Calculated properties

Compound  Space group  Method  Bulk modulus [GPa]
Sc-Mg-Pb compound Sc2Mg3Pb3  No. 193  r2SCAN meta-GGA  50